DFT results

At the r2SCAN+rVV10 level, the (001) surface plane of CaSnTe2 (P4/mmm) shows a specific surface energy of 0.41 J m⁻². According to DFT-r2SCAN, the (101) surface of Li3Cd2Zn2NbS8 (P-4) has a specific surface energy of 0.42 J m⁻². According to DFT-r2SCAN, the (311) surface plane of CaMg7O8 (Fm-3m) has a specific surface energy of 1.90 J m⁻². At the DFT-r2SCAN level, the (0001) surface of W3C2O2 (R-3m) shows a specific surface energy of 0.04 J m⁻².